Computed values

ωB97M-V/SMD//B3LYP-D4 predicts that the first transition state in the aqueous cleavage of the In-P bond of In(OH)2(H2O)-PH2 (a cluster model of InP) by acid hydrolysis with H3O⁺ (no further explicit waters, etchant at 1 mol/L, hydrolysis; at this point: 2 H transfers) has an In(central)–P(leaving) Wiberg index of 0.77, an IAO charge on the central In atom of 1.50 e and a q_IAO(leaving P) of -0.02 e.